Computed values

We ran SG4 on Au3Cu7Ga4 in P-1, no. 2 and found that its near-Fermi-level density of states (DOS, window half-width ≈ 0.4 eV) is 0.299 states/eV per atom.
When the (1 0 0) surface plane of TiRh5 in Cmmm, no. 65 (3.8 Å slab) is calculated with BLYP, the vacuum work function is 4.48 eV.
We ran HISS on ZnS in P3m1 and found that its calculated largest eigenvalue gap in the neighborhood of the Fermi level is 3.986 eV and its calculated electronic gap between occupied and empty levels is 3.986 eV. Measurements on ZnS (zincblende, F-43m) find a band gap of 3.7 eV (300 K).
We ran LDA on the (0 1 0) surface plane of Ca2PF in Pmmn, no. 59 (6.4 Å slab) and found that its specific surface energy is 1.05 J m⁻².